formula, symmetry, expt., method, K_0 [GPa]
Al4SnO7, Pmn21, -, r2SCAN, 53
NiGe(BO3)2, R-3, -, r2SCAN+U+rVV10, 200
Dy3AsSe2, Immm, -, r2SCAN+rVV10, 89
Nb6AuIn, P4/mmm, -, r2SCAN, 165
Mg8Al15OsO32, R-3m, -, r2SCAN, 199
La2MgRuO6, P21/c, -, r2SCAN, 157
face-centered cubic ruthenium, -, "Ru (hcp, P63/mmc): bulk modulus = 320.8 GPa", r2SCAN, 334
Ba3Hg3Bi4, I-43d, -, r2SCAN+rVV10, 39
CaCuF4, I4/mcm, -, r2SCAN+U, 88
Y4ThN4, I4/m, -, r2SCAN, 129
Hf4SnC3, P63/mmc, -, r2SCAN+rVV10, 188
Ti2TaC3, Pnma, -, r2SCAN, 291
double perovskite Gd2ZnTiO6, -, -, r2SCAN+U+rVV10, 188
Th3NbC4, Pm-3m, -, r2SCAN+rVV10, 162
Sc3CuAl3Ge2, P-62m, -, r2SCAN, 101
MgSb4O8, P1, -, r2SCAN, 26
Mn13Ge2, C2/m, -, r2SCAN, 82
CrSnSbO6, P42nm, -, r2SCAN+U, 217
Dy2FeN3, Immm, -, r2SCAN+U, 184
SrTe2, I4/mcm, -, r2SCAN, 35
Y6N5, C2/m, -, r2SCAN, 138
ZrPd4Au4, I4/mmm, -, r2SCAN, 166
Nb4AlC2, P63/mmc, -, r2SCAN, 205
CaY15Pt16P16, Fmm2, -, r2SCAN, 135
Hf3Ir, I-42m, -, r2SCAN, 142
LaCu4Al6, P-6m2, -, r2SCAN, 107
CaBi2O5, Pbca, -, r2SCAN, 81
MgZnO2, R-3m, -, r2SCAN+rVV10, 183
TaRu2, Pnma, -, r2SCAN, 281
La11Ni4Ag9, Cmmm, -, r2SCAN+rVV10, 57
Hf3TaRu4, P4/mmm, -, r2SCAN, 222
LaCu4Al2, Pnma, -, LDA, 119